## monoclinic BaCuAgO2 in C2/c
HSE results
onset of strong absorption (10 per μm): 3.571 eV
reflectance at 589 nm: 15.75 %
refractive index at 589 nm: 2.316
extinction coefficient at 589 nm: 0.000
refractive index at 193 nm: 1.961
extinction coefficient at 193 nm: 1.248

## In4Hf3O12 in P1
MVS results
onset of strong absorption (10 per μm): 5.023 eV
reflectance at 589 nm: 11.54 %
refractive index at 589 nm: 2.029
extinction coefficient at 589 nm: 0.000
refractive index at 193 nm: 2.471
extinction coefficient at 193 nm: 0.641

## CaF2 in Fm-3m
LDA results
onset of strong absorption (10 per μm): 8.457 eV
reflectance at 589 nm: 4.857 %
refractive index at 589 nm: 1.565
extinction coefficient at 589 nm: 0.000
refractive index at 193 nm: 1.717
extinction coefficient at 193 nm: 0.000
measured: refractive index = 1.43 (mean index)

## SiO2 in Ibam
r²SCAN results
onset of strong absorption (10 per μm): 8.479 eV
reflectance at 589 nm: 4.410 %
refractive index at 589 nm: 1.532
extinction coefficient at 589 nm: 0.000
refractive index at 193 nm: 1.659
extinction coefficient at 193 nm: 0.000
measured: SiO2 (amorphous): refractive index = 1.46 (glass)

## monoclinic Na2Sb2SeS3 in Pm
GGA-PBEsol results
onset of strong absorption (10 per μm): 2.039 eV
reflectance at 589 nm: 41.12 %
refractive index at 589 nm: 4.505
extinction coefficient at 589 nm: 0.551
refractive index at 193 nm: 0.740
extinction coefficient at 193 nm: 1.615

## Sc4TaNb3O16 in C2
GGA-PBEsol results
onset of strong absorption (10 per μm): 3.781 eV
reflectance at 589 nm: 18.80 %
refractive index at 589 nm: 2.531
extinction coefficient at 589 nm: 0.000
refractive index at 193 nm: 1.899
extinction coefficient at 193 nm: 1.637

## tetragonal Ba2Sr2CuAgSb2 in P-4m2
HSE results
onset of strong absorption (10 per μm): 0.928 eV
reflectance at 589 nm: 34.78 %
refractive index at 589 nm: 2.848
extinction coefficient at 589 nm: 1.631
refractive index at 193 nm: 0.861
extinction coefficient at 193 nm: 1.710

## Sn4Ge4SeSTe6 in Pm
r²SCAN results
onset of strong absorption (10 per μm): 0.765 eV
reflectance at 589 nm: 71.95 %
refractive index at 589 nm: 4.353
extinction coefficient at 589 nm: 5.782
refractive index at 193 nm: 1.227
extinction coefficient at 193 nm: 1.939

## WMoS2Te2 in Pm
HSE06+D3(BJ) results
onset of strong absorption (10 per μm): 1.929 eV
reflectance at 589 nm: 40.52 %
refractive index at 589 nm: 4.316
extinction coefficient at 589 nm: 0.874
refractive index at 193 nm: 2.213
extinction coefficient at 193 nm: 2.343

## rhombohedral CsICl6 in R-3m
GGA-PBEsol results
onset of strong absorption (10 per μm): 2.318 eV
reflectance at 589 nm: 25.96 %
refractive index at 589 nm: 3.077
extinction coefficient at 589 nm: 0.009
refractive index at 193 nm: 1.341
extinction coefficient at 193 nm: 0.000

## HfZr3O8 in Pm
r²SCANh results
onset of strong absorption (10 per μm): 5.920 eV
reflectance at 589 nm: 15.73 %
refractive index at 589 nm: 2.315
extinction coefficient at 589 nm: 0.000
refractive index at 193 nm: 3.239
extinction coefficient at 193 nm: 0.398

## monoclinic Ag3TeSeS2F in Cm
GGA-PBEsol results
onset of strong absorption (10 per μm): 1.449 eV
reflectance at 589 nm: 33.49 %
refractive index at 589 nm: 3.283
extinction coefficient at 589 nm: 1.183
refractive index at 193 nm: 2.034
extinction coefficient at 193 nm: 1.514

## orthorhombic FeOs3In12 in Amm2
r²SCAN results
onset of strong absorption (10 per μm): 1.031 eV
reflectance at 589 nm: 46.33 %
refractive index at 589 nm: 4.729
extinction coefficient at 589 nm: 1.557
refractive index at 193 nm: 0.950
extinction coefficient at 193 nm: 2.516

## M'-YTaO4
TASK results
onset of strong absorption (10 per μm): 5.805 eV
reflectance at 589 nm: 11.45 %
refractive index at 589 nm: 2.023
extinction coefficient at 589 nm: 0.000
refractive index at 193 nm: 2.874
extinction coefficient at 193 nm: 0.777

## monoclinic MgV3O4F4 in Pm
r²SCAN results
onset of strong absorption (10 per μm): 0.608 eV
reflectance at 589 nm: 2.146 %
refractive index at 589 nm: 1.309
extinction coefficient at 589 nm: 0.138
refractive index at 193 nm: 1.982
extinction coefficient at 193 nm: 0.737

## Cs2LiAgBr2Cl2 in Pmm2
GGA-PBEsol results
onset of strong absorption (10 per μm): 4.207 eV
reflectance at 589 nm: 10.10 %
refractive index at 589 nm: 1.931
extinction coefficient at 589 nm: 0.000
refractive index at 193 nm: 2.464
extinction coefficient at 193 nm: 0.739

## tetragonal ZnCd4Se5 in I-4
MN12-SX results
onset of strong absorption (10 per μm): 3.031 eV
reflectance at 589 nm: 20.76 %
refractive index at 589 nm: 2.655
extinction coefficient at 589 nm: 0.207
refractive index at 193 nm: 2.062
extinction coefficient at 193 nm: 1.988

## orthorhombic KLiAg2I4 in I222
r²SCAN results
onset of strong absorption (10 per μm): 3.356 eV
reflectance at 589 nm: 13.63 %
refractive index at 589 nm: 2.171
extinction coefficient at 589 nm: 0.000
refractive index at 193 nm: 2.154
extinction coefficient at 193 nm: 1.099

## tetragonal Rb5CuO2Te in P4/mmm
HSE results
onset of strong absorption (10 per μm): 3.839 eV
reflectance at 589 nm: 9.049 %
refractive index at 589 nm: 1.861
extinction coefficient at 589 nm: 0.000
refractive index at 193 nm: 1.805
extinction coefficient at 193 nm: 1.143

## rhombohedral SnSbSe3 in R-3
r²SCAN+D3(BJ) results
onset of strong absorption (10 per μm): 1.368 eV
reflectance at 589 nm: 39.71 %
refractive index at 589 nm: 3.973
extinction coefficient at 589 nm: 1.276
refractive index at 193 nm: 1.509
extinction coefficient at 193 nm: 1.938

## Sb4SeTe5 in P2/m
r²SCAN+D3(BJ) results
onset of strong absorption (10 per μm): 0.932 eV
reflectance at 589 nm: 66.27 %
refractive index at 589 nm: 5.249
extinction coefficient at 589 nm: 4.816
refractive index at 193 nm: 1.145
extinction coefficient at 193 nm: 1.250

## Ag2B2TeSe3 in P1
r²SCAN results
onset of strong absorption (10 per μm): 2.583 eV
reflectance at 589 nm: 30.72 %
refractive index at 589 nm: 3.486
extinction coefficient at 589 nm: 0.043
refractive index at 193 nm: 1.931
extinction coefficient at 193 nm: 1.886

## Ga6AsP5 in R3
WC results
onset of strong absorption (10 per μm): 2.377 eV
reflectance at 589 nm: 36.33 %
refractive index at 589 nm: 4.027
extinction coefficient at 589 nm: 0.166
refractive index at 193 nm: 1.112
extinction coefficient at 193 nm: 2.672

## periclase (MgO)
vdW-DF2 results
onset of strong absorption (10 per μm): 5.304 eV
reflectance at 589 nm: 7.658 %
refractive index at 589 nm: 1.765
extinction coefficient at 589 nm: 0.000
refractive index at 193 nm: 1.988
extinction coefficient at 193 nm: 0.278
measured: refractive index = 1.73 (at 589 nm)

## monoclinic La3AgO6 in P2/m
SCAN+rVV10 results
onset of strong absorption (10 per μm): 2.300 eV
reflectance at 589 nm: 22.40 %
refractive index at 589 nm: 2.768
extinction coefficient at 589 nm: 0.268
refractive index at 193 nm: 2.527
extinction coefficient at 193 nm: 0.982

## monoclinic ZnHgV2O7 in C2
GGA-PBEsol results
onset of strong absorption (10 per μm): 2.689 eV
refractive index at 589 nm: 2.838
extinction coefficient at 589 nm: 0.011
refractive index at 193 nm: 1.694

## monoclinic Zn2SnSe2S2 in P2
HSE results
onset of strong absorption (10 per μm): 3.262 eV
reflectance at 589 nm: 19.87 %
refractive index at 589 nm: 2.604
extinction coefficient at 589 nm: 0.101
refractive index at 193 nm: 2.538
extinction coefficient at 193 nm: 1.859

## triclinic Fe2Si3Ge5As3P5 in P1
HLE16 results
onset of strong absorption (10 per μm): 1.574 eV
reflectance at 589 nm: 48.22 %
refractive index at 589 nm: 5.127
extinction coefficient at 589 nm: 1.436
refractive index at 193 nm: 1.350
extinction coefficient at 193 nm: 2.879

## SrTi3O7 in P21/m
evGW0@PBEsol results
onset of strong absorption (10 per μm): 5.787 eV
reflectance at 589 nm: 12.40 %
refractive index at 589 nm: 2.087
extinction coefficient at 589 nm: 0.000
refractive index at 193 nm: 3.076
extinction coefficient at 193 nm: 0.864

## monoclinic Zr2TiPtS8 in P2/m
r²SCAN+D3(BJ) results
onset of strong absorption (10 per μm): 1.336 eV
reflectance at 589 nm: 39.76 %
refractive index at 589 nm: 4.105
extinction coefficient at 589 nm: 1.094
refractive index at 193 nm: 1.966
extinction coefficient at 193 nm: 1.726

## tetragonal YScNb2O8 in I-4
HLE16 results
onset of strong absorption (10 per μm): 3.785 eV
reflectance at 589 nm: 17.07 %
refractive index at 589 nm: 2.408
extinction coefficient at 589 nm: 0.000
refractive index at 193 nm: 2.332
extinction coefficient at 193 nm: 1.230

## orthorhombic WSSe in Pnnm
B3PW91 results
onset of strong absorption (10 per μm): 2.793 eV
reflectance at 589 nm: 31.44 %
refractive index at 589 nm: 3.553
extinction coefficient at 589 nm: 0.000
refractive index at 193 nm: 2.790
extinction coefficient at 193 nm: 2.187